DFT results

At the r2SCAN ΔSCF on r2SCAN+rVV10 geometries level, an O atom (in HO2; bonded to O, and to 2 In of the surface) of reacted H2O2 (split into HO2 (on In) and H (on O)) on bare (111) surface of cubic bixbyite In$_2$O$_3$ (surface coverage 0.56 nm⁻²) (remark: other products may be lower; less sure, as electrons probably drifted into a level that the hole pulls down) shows a binding energy E$_b$ of the oxygen 1s level with respect to the vacuum level of the surface without adsorbates (calibrated to one measured line) of 537.28 eV, an O 1s CLS relative to the substrate component of 2.34 eV and a core-hole screening contribution to the O 1s BE shift relative to the substrate signal of 0.88 eV.